Simulation summary

According to SevenNet-l3i5 (machine-learned potential), MgCu2-type SrAl2 [Fd-3m] has a mean atomic volume of 23.7 Å3/atom.